Simulation summary

| Formula | Symmetry | System | Functional | E_vac − EF [eV] |
|---|---|---|---|---|
| CrTi3ZrN5 | I4mm | (110) surface, 8.6 Å film | GGA-PBEsol | 2.91 |
| ordered NiGe₀.₅Si₀.₅(100) | P2₁ | d_slab = 13.6 Å | RPBE | 4.32 |